Relaxed structures from a DFT study of W on Mg's site in Mg3CdTe4 (P-43m)

They can include metastable forms and reference structures, such as a clean host or a free molecule. Learned potentials proposed many of the starting structures, and made any amorphous part.

A periodic cell (Cd6Mg17Te24W, charge +4), relaxed in r2SCAN+rVV10 with forces of up to 0.28 eV/Å left:
48
Lattice="6.4584 -6.4584 6.4584 6.4584 -6.4584 -6.4584 6.4584 12.9167 0" pbc="T T T"
Te 11.329 -1.693 -4.788
Te 7.908 -4.722 -4.699
Te 8.07 1.653 -4.74
Te 11.311 4.798 -4.742
Mg 9.819 0.065 -3.351
Mg 9.563 6.385 -3.35
W 6.471 -3.221 -3.215
Mg 12.939 3.126 -3.227
Mg 9.784 -6.555 -3.124
Te 11.31 -4.82 -1.669
Te 4.998 -4.718 -1.743
Te 7.925 -1.743 -1.74
Te 4.814 1.667 -1.656
Te 14.567 4.787 -1.653
Te 14.601 -1.639 -1.601
Te 11.29 1.59 -1.622
Te 8.091 4.859 -1.624
Cd 13.138 -6.288 -0.14
Mg 16.071 3.093 -0.061
Mg 9.687 3.223 -0.071
Mg 3.314 3.359 -0.06
Mg 16.151 -3.235 0.039
Cd 12.961 -0.013 -0.021
Cd 6.429 6.46 -0.017
Mg 9.816 -3.312 0.061
Cd 6.317 0.181 0.142
Cd 13.062 6.263 0.145
Mg 9.559 9.772 0.062
Te 8.109 -4.82 1.594
Te 4.812 -1.646 1.6
Te 11.271 -1.594 1.596
Te 8.161 1.611 1.606
Te 11.211 4.84 1.604
Te 8.106 8.053 1.599
Te 14.512 1.686 1.669
Te 11.467 -8.2 1.753
Mg 6.463 -3.235 3.196
Mg 12.897 -3.129 3.226
Mg 9.711 -0.006 3.239
Mg 6.578 3.224 3.23
Mg 12.793 3.221 3.222
Mg 9.666 6.46 3.239
Mg 9.591 -6.366 3.336
Te 4.847 -4.803 4.803
Te 8.079 -1.667 4.801
Te 14.52 4.807 4.779
Te 11.241 1.625 4.861
Cd 12.704 6.274 6.315

A periodic cell (Cd6Mg17Te24W, charge +2, atomic moments summing to 1.7 μB), relaxed in r2SCAN+rVV10 with forces of up to 0.23 eV/Å left:
48
Lattice="6.4584 -6.4584 6.4584 6.4584 -6.4584 -6.4584 6.4584 12.9167 0" pbc="T T T"
Te 7.991 -4.767 -4.754
Te 11.322 -1.655 -4.808
Te 8.084 1.656 -4.782
Te 11.295 4.797 -4.782
Mg 9.736 0.017 -3.304
Mg 9.646 6.44 -3.304
Mg 9.711 -6.495 -3.159
W 6.457 -3.229 -3.22
Mg 12.937 3.165 -3.23
Te 4.924 -4.767 -1.692
Te 7.998 -1.698 -1.695
Te 11.304 -4.848 -1.629
Te 14.577 -1.649 -1.633
Te 11.279 1.594 -1.641
Te 4.804 1.671 -1.625
Te 14.574 4.782 -1.626
Te 8.11 4.855 -1.644
Cd 13.041 -6.403 -0.044
Mg 9.735 -3.29 0.022
Mg 3.187 -3.172 0.019
Mg 16.151 -3.235 0.012
Cd 19.257 -0.066 -0.043
Cd 12.938 -0.02 -0.024
Cd 6.377 0.07 0.049
Mg 16.129 3.142 -0.002
Mg 9.69 3.222 -0.048
Mg 3.251 3.311 -0.002
Cd 6.453 6.465 -0.022
Cd 6.543 -6.542 0.051
Te 8.113 -4.841 1.631
Te 4.807 -1.626 1.636
Te 11.266 -1.624 1.6
Te 8.121 1.611 1.596
Te 14.514 1.651 1.649
Te 11.252 4.838 1.596
Te 8.116 8.078 1.597
Te 11.383 -8.152 1.701
Mg 6.462 -3.233 3.216
Mg 12.902 -3.171 3.231
Mg 9.706 0.004 3.218
Mg 6.513 3.204 3.227
Mg 12.861 3.245 3.225
Mg 9.675 6.451 3.22
Mg 9.666 -6.428 3.3
Te 4.828 -4.82 4.804
Te 8.097 -1.645 4.802
Te 11.267 1.634 4.829
Te 14.528 4.838 4.826

A periodic cell (Cd6Mg17Te24W), relaxed in r2SCAN+rVV10 with forces of up to 0.23 eV/Å left:
48
Lattice="6.4584 -6.4584 6.4584 6.4584 -6.4584 -6.4584 6.4584 12.9167 0" pbc="T T T"
Te 8.029 -4.778 -4.77
Te 11.291 -1.638 -4.831
Te 8.07 1.639 -4.822
Te 11.283 4.806 -4.827
Mg 9.665 -0.015 -3.262
Mg 9.689 6.457 -3.265
Mg 9.665 -6.471 -3.206
W 6.448 -3.239 -3.242
Mg 12.915 3.204 -3.237
Te 4.871 -4.765 -1.708
Te 8.027 -1.711 -1.707
Te 14.549 -1.65 -1.65
Te 11.259 1.606 -1.653
Te 8.098 4.833 -1.655
Te 11.275 -4.84 -1.627
Te 4.807 1.642 -1.617
Te 14.542 4.797 -1.622
Cd 12.907 -6.48 0.008
Mg 9.662 -3.262 -0.003
Mg 3.233 -3.213 -0.009
Mg 16.136 -3.239 0
Cd 6.458 -0.027 -0.025
Cd 12.904 -0.022 -0.023
Cd 19.367 0.004 0
Mg 3.207 3.248 0.005
Mg 9.677 3.22 -0.021
Mg 16.147 3.197 -0.001
Cd 6.457 6.458 -0.019
Cd 12.9 6.465 -0.025
Te 8.085 -4.85 1.642
Te 4.808 -1.625 1.637
Te 11.253 -1.642 1.613
Te 8.083 1.622 1.61
Te 14.525 1.62 1.619
Te 11.269 4.82 1.61
Te 8.1 8.086 1.609
Te 11.324 -8.159 1.688
Mg 6.448 -3.234 3.22
Mg 12.892 -3.221 3.228
Mg 9.677 0 3.215
Mg 6.451 3.206 3.221
Mg 12.902 3.23 3.214
Mg 9.68 6.447 3.213
Mg 9.69 -6.464 3.251
Te 8.082 -1.634 4.809
Te 11.27 1.631 4.813
Te 14.535 4.819 4.822
Te 11.275 8.082 4.807

A periodic cell (Cd6Mg17Te24W, atomic moments summing to 1.6 μB), relaxed in r2SCAN+rVV10 with forces of up to 0.20 eV/Å left:
48
Lattice="6.4584 -6.4584 6.4584 6.4584 -6.4584 -6.4584 6.4584 12.9167 0" pbc="T T T"
Cd 6.477 -6.386 -6.383
Te 8.092 1.617 -4.807
Te 11.288 4.836 -4.805
Te 8.157 -4.772 -4.738
W 6.46 -3.244 -3.291
Mg 9.72 -0.022 -3.27
Mg 9.66 6.475 -3.268
Mg 9.762 -6.484 -3.193
Mg 6.45 3.223 -3.227
Mg 12.926 3.227 -3.224
Te 4.814 -4.71 -1.728
Te 8.099 -1.754 -1.741
Te 11.285 -11.264 -1.611
Te 8.097 -8.074 -1.633
Te 11.346 -4.859 -1.606
Te 14.571 -1.648 -1.634
Te 4.827 1.606 -1.632
Te 11.273 1.617 -1.645
Te 8.11 4.828 -1.649
Cd 6.409 -6.398 -0.077
Cd 6.515 -0.073 -0.078
Mg 9.721 -3.279 -0.012
Mg 3.191 -3.182 -0.008
Mg 16.151 -3.235 0.025
Cd 12.9 -0.03 -0.02
Mg 3.287 3.25 -0.003
Mg 9.69 3.223 -0.001
Mg 16.101 3.209 0.005
Cd 6.489 6.475 -0.019
Cd 12.903 -6.539 0.076
Te 8.073 -4.821 1.608
Te 4.843 -1.638 1.607
Te 11.263 -1.646 1.632
Te 8.1 1.596 1.602
Te 14.492 1.635 1.628
Te 4.888 4.818 1.631
Te 11.278 4.854 1.602
Te 8.113 8.096 1.636
Te 11.233 -8.147 1.734
Mg 6.458 -3.23 3.226
Mg 9.675 -0.009 3.24
Mg 6.498 3.193 3.227
Mg 12.879 3.255 3.225
Mg 9.707 6.462 3.242
Mg 9.616 -6.435 3.264
Te 8.096 -1.657 4.844
Te 11.273 1.634 4.827
Te 14.487 4.853 4.847

A periodic cell (Cd6Mg17Te24W, charge -2, atomic moments summing to 3 μB), relaxed in r2SCAN+rVV10:
48
Lattice="6.4584 -6.4584 6.4584 6.4584 -6.4584 -6.4584 6.4584 12.9167 0" pbc="T T T"
Te 8.1 -4.781 -4.78
Te 11.276 -1.611 -4.843
Te 11.319 4.82 -4.846
Mg 9.668 -6.458 -3.249
W 6.47 -3.23 -3.234
Mg 12.898 -3.189 -3.228
Mg 9.65 0.003 -3.237
Mg 6.445 3.205 -3.226
Mg 12.935 3.239 -3.225
Mg 9.734 6.448 -3.236
Te 4.834 -4.789 -1.706
Te 11.244 -4.765 -1.679
Te 8.094 -1.663 -1.694
Te 8.13 11.219 -1.679
Te 8.1 -8.101 -1.625
Te 14.556 -1.632 -1.618
Te 4.817 1.634 -1.625
Te 11.275 1.639 -1.641
Te 8.112 4.801 -1.645
Mg 9.723 -9.675 0.008
Cd 12.783 -6.48 -0.002
Mg 3.292 -3.245 -0.022
Mg 9.626 -3.223 -0.018
Mg 16.152 -3.235 0.027
Cd 0.136 0.021 -0.004
Cd 6.542 -0.019 -0.039
Cd 12.893 -0.007 0.01
Mg 3.197 3.218 0.003
Mg 9.692 3.221 0.029
Cd 6.497 6.45 0.003
Cd 12.829 6.474 -0.043
Te 8.076 -4.841 1.629
Te 14.524 -4.828 1.611
Te 4.84 -1.622 1.627
Te 11.261 -1.644 1.644
Te 14.563 1.606 1.619
Te 8.119 8.089 1.642
Te 11.286 -8.141 1.684
Te 8.099 1.671 1.69
Te 11.277 4.778 1.691
Mg 9.705 -6.467 3.206
Mg 6.458 -3.232 3.214
Mg 12.938 3.183 3.23
Mg 9.669 -0.015 3.251
Mg 9.711 6.465 3.255
Te 4.848 -4.83 4.834
Te 8.066 -1.63 4.831
Te 11.286 1.619 4.837

A periodic cell (Cd6Mg17Te24W, charge -1, atomic moments summing to 3.6 μB), relaxed in r2SCAN+rVV10 with forces of up to 0.13 eV/Å left:
48
Lattice="6.4584 -6.4584 6.4584 6.4584 -6.4584 -6.4584 6.4584 12.9167 0" pbc="T T T"
Te 8.063 -4.844 -4.848
Te 11.257 -1.628 -4.837
Te 11.288 4.816 -4.847
Mg 9.638 -6.452 -3.251
W 6.457 -3.24 -3.231
Mg 12.89 -3.213 -3.235
Mg 9.636 -0.015 -3.232
Mg 12.912 3.228 -3.238
Mg 9.718 6.459 -3.23
Te 11.237 -4.799 -1.668
Te 8.09 4.811 -1.652
Te 8.06 -1.617 -1.628
Te 14.539 -1.635 -1.635
Te 4.803 1.64 -1.632
Te 11.266 1.627 -1.649
Te 14.547 4.802 -1.631
Te 11.3 8.061 -1.631
Mg 9.713 -9.687 0.008
Cd 12.852 -6.454 -0.032
Mg 3.269 -3.252 -0.025
Mg 9.627 -3.225 -0.023
Mg 16.137 -3.236 0.001
Cd 0.046 -0.025 -0.04
Cd 6.456 0.003 -0.001
Cd 12.896 -0.002 -0.001
Mg 3.184 3.215 0.007
Mg 9.677 3.22 -0.003
Cd 6.462 6.441 -0.004
Cd 12.895 6.437 -0.003
Te 11.295 -8.095 1.618
Te 8.081 -4.843 1.635
Te 14.525 -4.829 1.61
Te 4.811 -1.632 1.637
Te 11.264 -1.647 1.624
Te 14.555 1.613 1.622
Te 8.092 8.087 1.623
Te 8.084 1.651 1.651
Te 11.267 4.792 1.651
Mg 9.713 -6.481 3.204
Mg 6.449 -3.236 3.214
Mg 12.898 -3.246 3.223
Mg 9.672 -0.013 3.222
Mg 12.918 3.196 3.22
Mg 9.682 6.456 3.225
Te 8.074 -1.631 4.816
Te 11.273 1.617 4.823
Te 14.575 4.777 4.785
Te 11.284 8.076 4.815

A periodic cell (Cd6Mg17Te24W, charge +1, atomic moments summing to 2.4 μB), relaxed in r2SCAN+rVV10 with forces of up to 0.24 eV/Å left:
48
Lattice="6.4584 -6.4584 6.4584 6.4584 -6.4584 -6.4584 6.4584 12.9167 0" pbc="T T T"
Cd 12.862 6.509 -6.396
Te 8.103 1.623 -4.793
Te 11.28 4.833 -4.788
Te 8.174 -4.798 -4.739
W 6.462 -3.248 -3.308
Mg 9.747 -0.018 -3.286
Mg 9.632 6.47 -3.281
Mg 9.788 -6.511 -3.168
Mg 12.92 3.207 -3.227
Te 4.811 -4.702 -1.718
Te 8.089 -1.754 -1.732
Te 11.275 -11.254 -1.614
Te 8.096 -8.086 -1.642
Te 11.362 -4.883 -1.59
Te 14.577 -1.653 -1.636
Te 4.829 1.622 -1.645
Te 11.277 1.606 -1.642
Te 8.105 4.836 -1.646
Cd 6.455 -6.427 -0.06
Cd 6.462 -0.04 -0.057
Mg 9.746 -3.296 0
Mg 16.154 -3.234 0.018
Cd 12.915 -0.032 -0.024
Mg 9.69 3.223 -0.022
Mg 16.081 3.191 0.004
Mg 3.31 3.268 -0.005
Cd 6.476 6.475 -0.021
Mg 9.618 9.755 0.01
Cd 12.975 -6.52 0.067
Te 8.071 -4.815 1.603
Te 4.846 -1.647 1.605
Te 11.268 -1.643 1.62
Te 8.112 1.577 1.578
Te 14.479 1.651 1.641
Te 4.904 4.8 1.644
Te 11.265 4.875 1.578
Te 8.107 8.093 1.629
Te 11.22 -8.126 1.74
Mg 6.461 -3.23 3.232
Mg 12.916 -3.214 3.224
Mg 9.688 -0.011 3.233
Mg 6.522 3.17 3.228
Mg 12.856 3.276 3.224
Mg 9.695 6.464 3.237
Mg 9.591 -6.408 3.289
Te 8.108 -1.665 4.844
Te 11.27 1.636 4.824
Te 14.471 4.877 4.861

A periodic cell (Cd6Mg17Te24W, charge +3, atomic moments summing to 0.9 μB), relaxed in r2SCAN+rVV10 with forces of up to 0.25 eV/Å left:
48
Lattice="6.4584 -6.4584 6.4584 6.4584 -6.4584 -6.4584 6.4584 12.9167 0" pbc="T T T"
Te 7.953 -4.713 -4.754
Te 11.329 -1.673 -4.792
Te 8.075 1.659 -4.759
Te 11.303 4.793 -4.758
Mg 9.773 0.042 -3.328
Mg 9.607 6.411 -3.324
Mg 9.74 -6.53 -3.151
W 6.457 -3.227 -3.22
Mg 12.938 3.141 -3.226
Te 11.308 -4.845 -1.659
Te 4.957 -4.708 -1.693
Te 7.965 -1.754 -1.69
Te 14.594 -1.641 -1.614
Te 11.283 1.585 -1.628
Te 4.799 1.677 -1.637
Te 14.579 4.774 -1.64
Te 8.097 4.863 -1.627
Cd 13.088 -6.347 -0.084
Mg 9.69 3.224 -0.064
Mg 9.779 -3.308 0.03
Mg 16.15 -3.235 0.034
Cd 12.95 -0.021 -0.013
Mg 16.106 3.114 -0.021
Mg 3.275 3.338 -0.017
Cd 6.44 6.47 -0.011
Mg 9.601 9.762 0.028
Cd 6.345 0.133 0.088
Cd 13.031 6.315 0.082
Te 8.109 -4.836 1.604
Te 4.812 -1.636 1.61
Te 11.265 -1.619 1.598
Te 8.146 1.609 1.597
Te 11.233 4.843 1.595
Te 8.116 8.074 1.598
Te 11.417 -8.204 1.701
Te 14.512 1.668 1.668
Mg 6.465 -3.235 3.203
Mg 12.896 -3.149 3.233
Mg 9.711 -0.002 3.229
Mg 6.554 3.213 3.23
Mg 12.822 3.236 3.225
Mg 9.671 6.459 3.227
Mg 9.636 -6.395 3.312
Te 4.842 -4.812 4.804
Te 8.086 -1.654 4.802
Te 11.254 1.631 4.847
Te 14.523 4.832 4.797
Cd 12.752 6.334 6.374

A periodic cell (Cd12Mg35Te48W, charge +2, atomic moments summing to 1.7 μB), relaxed in r2SCAN+rVV10 with forces of up to 0.11 eV/Å left:
96
Lattice="6.4584 12.9167 6.4584 6.4584 6.4584 -12.9167 -6.4584 12.9167 -6.4584" pbc="T T T"
Te 1.516 21.085 -17.66
Mg 3.261 19.345 -16.079
Te 1.63 17.719 -14.558
Te 4.817 14.54 -14.545
Te 4.796 27.439 -14.542
Mg 3.238 16.142 -12.896
Mg 3.261 22.538 -12.883
Cd 0.091 19.316 -12.844
Te 1.651 14.527 -11.272
Te 8.09 14.576 -11.257
Te -1.643 17.749 -11.292
Te 4.815 17.758 -11.285
Te 1.629 21.024 -11.254
Te 8.09 21.026 -11.282
Te 4.808 24.194 -11.299
Te 4.952 11.204 -11.199
W 6.458 9.683 -9.679
Mg 0.001 16.141 -9.678
Mg 6.459 16.198 -9.682
Mg 3.236 19.373 -9.661
Mg 6.459 22.608 -9.682
Mg 3.227 25.81 -9.675
Mg 6.458 29.019 -9.685
Mg 3.203 12.943 -9.618
Mg -0.005 22.602 -9.636
Te 4.94 8.172 -8.161
Te 7.968 11.203 -8.165
Te 1.618 11.277 -8.098
Te -1.658 14.55 -8.076
Te 4.826 14.579 -8.106
Te 1.622 17.74 -8.089
Te 8.102 17.763 -8.082
Te 4.82 21.026 -8.089
Te 1.633 24.197 -8.077
Te 8.11 24.201 -8.067
Te 4.819 27.455 -8.092
Mg 9.677 16.145 -6.469
Mg -3.196 16.209 -6.481
Cd 12.82 19.317 -6.522
Cd 6.441 19.383 -6.465
Mg 9.655 22.544 -6.481
Mg 3.228 29.052 -6.466
Mg 3.197 9.756 -6.427
Cd 0.004 12.933 -6.446
Cd 6.364 12.988 -6.39
Mg 3.227 16.171 -6.446
Cd 0.013 19.39 -6.449
Mg 3.217 22.596 -6.444
Cd 6.445 25.824 -6.448
Te 1.65 8.095 -4.847
Te -1.651 11.301 -4.823
Te 4.83 11.267 -4.802
Te 1.656 14.546 -4.829
Te 8.108 14.532 -4.833
Te -1.621 17.728 -4.812
Te 4.837 17.745 -4.819
Te 11.285 17.722 -4.807
Te 1.625 21.014 -4.798
Te 8.082 21.023 -4.811
Te 4.811 24.199 -4.817
Mg -3.2 19.396 -3.291
Mg 9.657 19.353 -3.291
Mg 3.235 6.473 -3.228
Mg 0.005 9.693 -3.234
Mg 3.231 12.926 -3.209
Mg 0.035 16.139 -3.229
Mg 6.472 16.153 -3.233
Mg 3.227 19.37 -3.231
Mg -0.021 22.599 -3.216
Mg 6.424 22.604 -3.227
Mg 3.218 25.832 -3.234
Te 1.632 4.811 -1.648
Te 4.806 8.086 -1.614
Te 1.63 11.28 -1.639
Te -1.626 14.559 -1.643
Te 4.84 14.561 -1.644
Te 1.641 17.735 -1.637
Te 8.121 17.763 -1.637
Te 4.81 21.013 -1.634
Te 1.631 24.207 -1.611
Cd 0.096 6.532 -0.06
Mg 3.235 9.71 0.004
Cd 0.016 12.919 0.01
Cd 6.45 12.919 0.001
Mg 3.234 16.139 -0.011
Cd 0.013 19.363 -0.003
Cd 6.447 19.378 -0.013
Mg 3.227 22.594 0.009
Te 4.824 11.286 1.646
Te 8.1 14.55 1.629
Te 4.824 17.742 1.62
Te 1.642 20.998 1.64
Mg 3.217 12.92 3.211
Mg 6.459 16.146 3.187
Mg 3.232 19.356 3.222
Te 4.823 14.572 4.806

A periodic cell (Cd12Mg35Te48W, atomic moments summing to 1.5 μB), relaxed in r2SCAN+rVV10 with forces of up to 0.12 eV/Å left:
96
Lattice="6.4584 12.9167 6.4584 6.4584 6.4584 -12.9167 -6.4584 12.9167 -6.4584" pbc="T T T"
Te 1.66 21.068 -17.629
Mg 3.234 12.919 -16.131
Mg -0.002 16.151 -16.14
Mg 3.267 19.354 -16.095
Te 4.83 14.532 -14.519
Te 1.624 17.747 -14.544
Te 4.812 27.458 -14.544
Cd -0.048 19.436 -12.978
Cd 6.482 6.518 -12.851
Cd -0.014 12.925 -12.91
Cd 6.44 12.867 -12.853
Mg 3.227 16.149 -12.913
Mg 3.244 22.569 -12.925
Te 8.098 14.539 -11.263
Te 1.627 14.557 -11.277
Te 4.828 17.738 -11.277
Te -1.646 17.768 -11.3
Te 1.623 21.01 -11.298
Te 4.815 24.195 -11.293
Te 8.096 27.469 -11.265
Te 4.797 11.223 -11.187
W 6.456 9.693 -9.751
Mg -3.241 12.92 -9.676
Mg 6.462 16.144 -9.682
Mg -0.015 16.168 -9.697
Mg 3.22 19.378 -9.702
Mg 9.703 19.38 -9.667
Mg 6.455 22.606 -9.687
Mg 3.225 25.83 -9.693
Mg 3.189 12.935 -9.645
Te 4.854 8.215 -8.202
Te 8.065 11.152 -8.191
Te 1.594 11.291 -8.084
Te 4.835 14.542 -8.093
Te -1.643 14.56 -8.088
Te 1.64 17.739 -8.095
Te 8.096 17.742 -8.088
Te 4.811 21.012 -8.1
Te 11.285 21.029 -8.064
Te 1.631 24.197 -8.096
Te 8.085 24.206 -8.082
Te 4.813 27.471 -8.098
Mg 3.226 3.234 -6.457
Cd -0.004 6.463 -6.459
Mg 3.216 9.718 -6.468
Cd 6.503 12.857 -6.522
Mg 3.238 16.14 -6.462
Cd 0.021 19.392 -6.462
Cd 6.443 19.372 -6.467
Mg 3.225 22.608 -6.457
Mg -3.238 9.695 -6.445
Cd -0.016 12.93 -6.437
Mg -3.203 16.169 -6.44
Mg 9.694 16.154 -6.448
Mg 9.653 22.591 -6.445
Te 1.649 8.092 -4.83
Te -1.629 11.27 -4.806
Te 4.837 11.278 -4.842
Te 1.647 14.549 -4.821
Te 8.096 14.53 -4.849
Te -1.593 17.747 -4.821
Te 4.82 17.739 -4.821
Te 11.283 17.758 -4.808
Te 1.639 21.024 -4.806
Te 8.054 21.012 -4.82
Te 4.808 24.207 -4.819
Mg 0.002 3.231 -3.22
Mg 3.225 6.456 -3.216
Mg 0.005 9.666 -3.208
Mg 6.458 9.686 -3.237
Mg 3.245 12.907 -3.235
Mg 0.024 16.143 -3.222
Mg 6.47 16.135 -3.247
Mg -3.216 19.351 -3.238
Mg 3.231 19.375 -3.225
Mg 9.673 19.397 -3.245
Mg 0.003 22.616 -3.203
Mg 6.432 22.61 -3.224
Te 1.632 4.816 -1.611
Te 4.826 8.095 -1.634
Te 1.651 11.273 -1.633
Te -1.593 14.541 -1.624
Te 4.83 14.554 -1.638
Te 1.643 17.742 -1.625
Te 8.097 17.749 -1.641
Te 4.808 21.017 -1.626
Te 1.625 24.224 -1.601
Mg 3.235 9.678 0.014
Cd 0.026 12.904 0.018
Cd 6.461 12.917 0.002
Mg 3.24 16.145 0.006
Cd 0.007 19.377 0.008
Te 4.829 11.283 1.644
Te 8.093 14.556 1.638
Te 4.827 17.744 1.644
Te 1.651 14.554 1.652

A periodic cell (Cd12Mg35Te48W, charge -1, atomic moments summing to 3.6 μB), relaxed in r2SCAN+rVV10:
96
Lattice="6.4584 12.9167 6.4584 6.4584 6.4584 -12.9167 -6.4584 12.9167 -6.4584" pbc="T T T"
Te 1.619 21.011 -17.739
Mg 3.195 19.389 -16.164
Mg 3.231 12.916 -16.14
Mg 0.003 16.158 -16.145
Te 4.807 21.012 -14.559
Te 1.637 17.737 -14.544
Mg 3.264 9.697 -12.897
Cd 0.014 12.922 -12.919
Cd 6.433 12.905 -12.908
Mg 3.229 16.14 -12.922
Mg -3.225 16.15 -12.913
Cd -0.023 19.382 -12.929
Cd 6.442 19.384 -12.926
Mg 3.193 22.617 -12.94
Cd 6.447 25.842 -12.916
Te 4.846 11.273 -11.285
Te 1.646 14.547 -11.274
Te -1.635 17.724 -11.265
Te 4.825 17.736 -11.28
Te 1.638 21.001 -11.282
Te 8.09 21.008 -11.281
Te 4.82 24.193 -11.287
Mg 3.265 6.47 -9.673
Mg 0.018 9.689 -9.686
W 6.464 9.687 -9.685
Mg -3.223 12.912 -9.684
Mg 3.268 12.887 -9.705
Mg 9.653 12.891 -9.676
Mg 0.002 16.132 -9.685
Mg 6.458 16.131 -9.689
Mg 3.226 19.373 -9.69
Mg 9.687 19.372 -9.684
Mg 6.457 22.612 -9.687
Mg 3.232 25.835 -9.693
Te 4.844 8.09 -8.1
Te 1.652 11.279 -8.094
Te 8.074 11.284 -8.092
Te -1.633 14.549 -8.091
Te 4.819 14.553 -8.09
Te 1.631 17.74 -8.091
Te 8.089 17.735 -8.092
Te 4.825 21.007 -8.093
Te 1.635 24.197 -8.097
Te 8.097 24.191 -8.092
Te 4.825 27.47 -8.094
Cd 0.011 6.465 -6.453
Mg -3.226 9.692 -6.458
Mg 3.267 9.667 -6.484
Cd 0.007 12.907 -6.47
Cd 6.48 12.911 -6.467
Mg 3.231 16.143 -6.462
Mg 9.69 16.143 -6.452
Cd -0.016 19.367 -6.456
Mg 3.232 22.605 -6.458
Cd -6.433 12.927 -6.449
Mg -3.262 16.126 -6.442
Cd 6.473 19.385 -6.448
Te 1.645 8.099 -4.821
Te -1.633 11.287 -4.827
Te 4.823 11.285 -4.827
Te 1.633 14.553 -4.824
Te 8.094 14.569 -4.803
Te -1.647 17.736 -4.826
Te 4.822 17.745 -4.823
Te 11.286 17.737 -4.831
Te 1.635 21.004 -4.831
Te 8.109 21.01 -4.817
Te 4.833 24.198 -4.827
Mg 0.001 3.229 -3.217
Mg 3.227 6.448 -3.23
Mg 0 9.69 -3.242
Mg 6.459 9.685 -3.247
Mg 3.227 12.908 -3.237
Mg -0.016 16.143 -3.234
Mg 6.459 16.155 -3.219
Mg 3.228 19.375 -3.225
Mg 0 22.597 -3.234
Te -1.636 8.109 -1.654
Te 1.641 24.18 -1.654
Te 1.635 4.826 -1.634
Te 4.823 8.098 -1.642
Te 1.631 11.283 -1.633
Te 4.816 14.55 -1.637
Te 1.627 17.738 -1.636
Te 8.096 17.743 -1.631
Te -1.643 21.011 -1.647
Te 4.827 21.011 -1.637
Mg 3.224 9.682 0
Cd 6.462 12.92 -0.001
Mg 3.226 16.147 0.002
Te 1.637 8.092 1.63
Te 4.824 11.281 1.628
Te 8.096 14.551 1.637
Te 4.825 17.74 1.633
Te 1.638 21.01 1.637
Te 4.821 14.543 4.817

A periodic cell (Cd12Mg35Te48W, charge +1, atomic moments summing to 2.4 μB), relaxed in r2SCAN+rVV10:
96
Lattice="6.4584 12.9167 6.4584 6.4584 6.4584 -12.9167 -6.4584 12.9167 -6.4584" pbc="T T T"
Te 1.694 21.048 -17.62
Mg 3.308 19.32 -16.054
Te 4.81 14.53 -14.512
Te 1.608 17.744 -14.544
Te 4.806 27.451 -14.537
Cd 6.464 6.482 -12.884
Cd 6.456 12.905 -12.878
Mg 3.219 16.161 -12.897
Cd -0.008 19.416 -12.941
Mg 3.268 22.544 -12.898
Te 8.079 14.545 -11.258
Te 1.616 14.562 -11.28
Te 4.823 17.746 -11.275
Te -1.653 17.783 -11.309
Te 1.615 21.019 -11.283
Te 8.113 21.016 -11.259
Te 4.813 24.2 -11.291
Te 8.093 27.467 -11.27
Te 4.768 11.242 -11.172
W 6.457 9.687 -9.769
Mg -0.015 16.178 -9.692
Mg 6.461 16.168 -9.676
Mg 3.223 19.377 -9.687
Mg 9.702 19.377 -9.668
Mg -0.001 22.606 -9.664
Mg 6.456 22.602 -9.684
Mg 3.229 25.824 -9.678
Mg 9.683 25.828 -9.685
Mg 6.455 29.047 -9.68
Mg 3.15 12.974 -9.607
Te 4.846 8.224 -8.196
Te 8.061 11.148 -8.188
Te 1.582 11.29 -8.083
Te -1.65 14.562 -8.089
Te 4.839 14.553 -8.092
Te 1.636 17.739 -8.087
Te 8.099 17.749 -8.082
Te 4.812 21.016 -8.096
Te 11.301 21.027 -8.063
Te 1.633 24.202 -8.084
Te 8.089 24.208 -8.078
Te 4.813 27.47 -8.092
Cd 6.456 12.89 -6.487
Mg -3.184 16.198 -6.459
Mg 9.695 16.161 -6.453
Cd 0.022 19.396 -6.457
Cd 6.438 19.369 -6.47
Mg 3.223 22.605 -6.454
Mg 9.636 22.564 -6.467
Cd 6.438 25.837 -6.453
Mg -3.229 9.677 -6.445
Mg 3.187 9.751 -6.438
Cd -0.014 12.942 -6.43
Mg 3.235 16.15 -6.448
Te 8.107 14.519 -4.855
Te 1.645 8.084 -4.831
Te -1.627 11.266 -4.812
Te 4.844 11.276 -4.828
Te 1.647 14.55 -4.816
Te -1.594 17.744 -4.812
Te 4.828 17.743 -4.818
Te 11.3 17.755 -4.804
Te 1.638 21.022 -4.8
Te 8.05 21.015 -4.818
Te 4.81 24.204 -4.823
Mg -3.204 19.374 -3.264
Mg 9.654 19.377 -3.273
Mg 3.219 6.463 -3.202
Mg 0.01 9.669 -3.202
Mg 3.243 12.918 -3.222
Mg 0.035 16.148 -3.216
Mg 6.468 16.135 -3.246
Mg 3.23 19.372 -3.223
Mg -0.004 22.61 -3.207
Mg 6.42 22.608 -3.226
Mg 3.223 25.837 -3.231
Te 1.612 4.815 -1.605
Te 4.82 8.094 -1.623
Te 1.648 11.276 -1.629
Te -1.583 14.546 -1.618
Te 4.836 14.557 -1.635
Te 1.647 17.742 -1.62
Te 8.105 17.751 -1.639
Te 4.813 21.009 -1.628
Te 1.636 24.223 -1.596
Mg 3.233 9.684 0.018
Cd 0.035 12.904 0.032
Cd 6.457 12.917 0.005
Mg 3.239 16.143 0.007
Mg 9.68 16.142 0.002
Cd 0.012 19.371 0.006
Cd 6.446 19.372 -0.001
Te 4.828 11.284 1.649
Te 8.09 14.555 1.64
Te 4.825 17.742 1.644
Mg 6.458 16.147 3.225
